Simulation summary

compound  case  functional  shortest adsorbate–surface H–W distance (H of the adsorbate, W of the surface) [Å]  vertical position of the precursor's Hf atom relative to the topmost non-hydrogen atom of the unperturbed layer, positive above [Å]  Bader net charge of the adsorbate [e]
pristine W(110)  tetrakis(tert-butoxo)hafnium adsorbed on a full inhibitor layer of (dimethylamino)trimethylsilane (bound by SiMe3(NMe2) → SiC5H14N* + ½ H2; 2.0 per nm²), less one molecule per cell,, 1.48 nm² surface unit cell  r²SCAN+rVV10  2.68  2.0  -0.14